formula; system; theory; remark; result
In_Hf defect near the interface between amorphous HfO2 and the amorphous InGaZn4O7 beneath it; site in the amorphous HfO2 film, 2.6 Å off interface 1, CN = 7 (O); HSE06; "one site in one model; includes a wider rearrangement of the stack; involves a charge at which the stack's own anions bond to each other; this method missed its lab check"; effective correlation energy U (charge 0) -0.39 eV
beta-silicon carbide; Fe on the Si site (FeSi), charge state +2, 2 unpaired electrons, free-carrier scattering neglected, defect concentration 1 × 10²⁰ cm⁻³; HSE06 (partly with r2SCAN force constants) + T-matrix and Boltzmann transport; "the same calculation in r2SCAN missed its lab check on dopants that give free carriers; the defect's scattering is probably a little low; leaves out scattering by the defect's spin or reorientation; may not be converged in the phonon mesh; from a small supercell, whose images affect the defect strongly"; "reduction of the lattice thermal conductivity at 300 K 53 %; added thermal resistivity at 300 K 2.1 m K/kW"
polar orthorhombic (Pca21) ZrO2 with La on 3.12% of the cation sites and Cl on 1.56% of the anion sites; stress-free, one quasi-random Zr31LaO63Cl cell, uniform polarization reversal through the tetragonal structure; r2SCAN+rVV10; "this method missed its lab check; real films switch at far lower fields"; "intrinsic coercive field from the path's steepest slope (forward) 11.6 MV/cm; intrinsic coercive field from the path's steepest slope (backward) 10.8 MV/cm"
threefold-coordinated Si atom with one dangling bond and three Si neighbours, near the interface between HfO2 and Si(001); 0.7 Å into the Si from interface 2, the lower (001) face of Si against HfO2, total charge 0, reaction: Si• + H2 → Si-H + H; r2SCAN+rVV10; "one path at one site in one model; the same calculation in HSE06 missed its lab check"; reaction energy from separated reactants to separated products 1.20 eV